Calculated properties

Within DFT-LDA, Ag5NiSn2 (Pmm2, orthorhombic) is found to have a cell length a of 4.588 Å, a lattice parameter b of 5.680 Å, a lattice parameter c of 5.103 Å, a D_calc of 10.43 g cm⁻³, a mean nearest-neighbor separation of 2.767 Å and a shortest center-to-vertex distance in the Sn coordination polyhedron of 2.690 Å.
ordered Mg0.2Zn0.8O (Cm, monoclinic) ((100) plane strained biaxially by +0.5%) was studied in r2SCAN meta-GGA, where its cell length a equals 10.69 Å, its lattice parameter b equals 3.247 Å, its lattice parameter c equals 7.932 Å, its D_calc equals 5.104 g cm⁻³, its mean nearest-neighbor separation equals 1.971 Å and its shortest center-to-vertex distance in the Mg coordination polyhedron equals 1.961 Å.